Ni2InSb [Pmma] was studied in PBE, where its formation energy per atom equals -0.20 eV per atom.